Computed values

compound & symmetry & system & theory & result & experiment \\
\hline
orthorhombic AlMg10As & Amm2, orthorhombic & - & DFT (PBEsol) & unit-cell edge length a 10.18 Å; b-axis lattice constant 3.185 Å; unit cell dimension c 15.70 Å; calculated density 2.251 g/cm³; mean nearest-neighbour distance 2.996 Å; shortest bond length from Mg to its first coordination sphere 2.899 Å & - \\
MoSeTe & P-3m1 & - & PBE+D3(BJ) & unit-cell edge length a 3.386 Å; unit cell dimension c 13.22 Å; calculated density 7.651 g/cm³; mean nearest-neighbour distance 2.597 Å; shortest bond length from Te to its first coordination sphere 2.708 Å; distance from tellurium to the furthest atom in its first coordination sphere 2.708 Å & - \\
tetragonal VTiCN & P4/mmm, tetragonal & ε_[001] = +3%, uniaxial & DFT (PBEsol) & unit-cell edge length a 2.953 Å; unit cell dimension c 4.259 Å; calculated density 5.580 g/cm³; mean nearest-neighbour distance 2.088 Å; shortest bond length from N to its first coordination sphere 2.088 Å; distance from nitrogen to the furthest atom in its first coordination sphere 2.130 Å & - \\
gamma-TiAl & P4/mmm & at 1.5 GPa & DFT (PBE) & unit-cell edge length a 2.812 Å; unit cell dimension c 4.047 Å; calculated density 3.884 g/cm³; mean nearest-neighbour distance 2.812 Å; shortest bond length from Ti to its first coordination sphere 2.812 Å; distance from titanium to the furthest atom in its first coordination sphere 2.837 Å & TiAl (tetragonal P4/mmm): a = 2.826, c = 4.074 Å (phase in multiphase Dy-doped Ti-Al alloy, XRD Rietveld refinement); TiAl (γ, tetragonal, P4/mmm) at ambient pressure: density 3.84 g/cm³ \\
orthorhombic PdCo3B2 & Fmm2, orthorhombic & ε_[001] = +1.5%, uniaxial & DFT (PBEsol) & unit-cell edge length a 4.286 Å; b-axis lattice constant 7.160 Å; unit cell dimension c 7.215 Å; calculated density 9.144 g/cm³; mean nearest-neighbour distance 2.147 Å; shortest bond length from Co to its first coordination sphere 2.133 Å & - \\
tetragonal RuBaO2Se & P4/mmm, tetragonal & external pressure of 15 GPa & DFT (PBE) & unit-cell edge length a 4.083 Å; unit cell dimension c 4.733 Å; calculated density 7.353 g/cm³; mean nearest-neighbour distance 2.276 Å; average distance from the Ba site to its 4 nearest neighbors 2.887 Å & - \\
rhombohedral WZr2Hf2C5 & R-3m, rhombohedral & ε_biax = -0.5% in the (0001) plane & DFT (PBEsol) & unit-cell edge length a 3.214 Å; unit cell dimension c 39.79 Å; calculated density 10.96 g/cm³; mean nearest-neighbour distance 2.264 Å; shortest bond length from Zr to its first coordination sphere 2.304 Å; distance from zirconium to the furthest atom in its first coordination sphere 2.319 Å & - \\
tetragonal MgSn5O6 & P4mm, tetragonal & ε_biax = -0.8% in the (001) plane & r2SCAN+D3(BJ) & unit-cell edge length a 3.789 Å; unit cell dimension c 14.32 Å; calculated density 5.764 g/cm³; mean nearest-neighbour distance 2.145 Å; shortest bond length from O to its first coordination sphere 1.953 Å; distance from oxygen to the furthest atom in its first coordination sphere 2.242 Å & - \\
Ga4P2AsSb & Pmm2 & -1% biaxial strain in the (100) plane & DFT (PBE) & unit-cell edge length a 4.080 Å; b-axis lattice constant 8.042 Å; unit cell dimension c 5.678 Å; calculated density 4.791 g/cm³; mean nearest-neighbour distance 2.441 Å; shortest bond length from P to its first coordination sphere 2.407 Å & - \\
orthorhombic ReMo3S8 & Imm2, orthorhombic & ε_biax = +1% in the (010) plane & PBE+D3(BJ) & unit-cell edge length a 3.165 Å; b-axis lattice constant 23.98 Å; unit cell dimension c 5.508 Å; calculated density 5.802 g/cm³; mean nearest-neighbour distance 2.396 Å; shortest bond length from Mo to its first coordination sphere 2.400 Å & - \\
hexagonal Al2NP & P-6m2, hexagonal & external pressure of 6 GPa & PBE+D3(BJ) & unit-cell edge length a 3.630 Å; unit cell dimension c 5.182 Å; calculated density 2.779 g/cm³; mean nearest-neighbour distance 2.096 Å; shortest bond length from P to its first coordination sphere 2.096 Å; distance from phosphorus to the furthest atom in its first coordination sphere 2.096 Å & - \\
orthorhombic ordered Ba0.5Sr0.5RuO3 & Amm2, orthorhombic & ε_[100] = +1%, uniaxial & DFT (PBE) & unit-cell edge length a 7.612 Å; b-axis lattice constant 3.278 Å; unit cell dimension c 10.41 Å; calculated density 6.685 g/cm³; mean nearest-neighbour distance 2.137 Å; shortest bond length from Sr to its first coordination sphere 2.558 Å & - \\
monoclinic manganous iodide & C2/m, monoclinic & ε_[010] = +2.4%, uniaxial & rev-vdW-DF2 & unit-cell edge length a 7.063 Å; b-axis lattice constant 4.181 Å; unit cell dimension c 6.708 Å; calculated density 5.176 g/cm³; mean nearest-neighbour distance 2.879 Å; shortest bond length from Mn to its first coordination sphere 2.879 Å & unstrained MnI2 (P-3m1): density 5.01 g/cm³ \\
Cd2HgS3 & I-4m2 & -1% biaxial strain in the (001) plane & DFT (r2SCAN) & unit-cell edge length a 4.137 Å; unit cell dimension c 17.92 Å; calculated density 5.648 g/cm³; mean nearest-neighbour distance 2.547 Å; shortest bond length from Cd to its first coordination sphere 2.542 Å; distance from cadmium to the furthest atom in its first coordination sphere 2.546 Å & - \\
tetragonal NbZrPb2O6 & P4/mmm, tetragonal & ε_[110] = +1.5%, uniaxial & DFT (PBEsol) & unit-cell edge length a 4.106 Å; unit cell dimension c 8.165 Å; calculated density 8.380 g/cm³; mean nearest-neighbour distance 2.195 Å; shortest bond length from Nb to its first coordination sphere 1.983 Å; distance from niobium to the furthest atom in its first coordination sphere 2.053 Å & - \\
orthorhombic ordered GaTe0.5S0.5 & Ima2, orthorhombic & ε_biax = +0.75% in the (001) plane & DFT (PBE) & unit-cell edge length a 6.391 Å; b-axis lattice constant 7.653 Å; unit cell dimension c 8.662 Å; calculated density 4.689 g/cm³; mean nearest-neighbour distance 2.625 Å; shortest bond length from S to its first coordination sphere 2.338 Å & - \\